Calculated properties

C20H16Br2 (space group P-1, No. 2) by HISS -> effective mass of electrons 1.56 m₀
TiSn2NbSe8 (space group P3m1, No. 156), -3% biaxial strain parallel to (0001) by HSE06+D3(BJ) -> computed band-gap energy 0.00 eV
ZrMo3 (space group Fm-3m, No. 225) by EAM (force field) -> volume per atom 16.9 Å³/atom
Ni2AgAl3 (space group P3m1, No. 156) by r²SCAN -> bulk modulus 129 GPa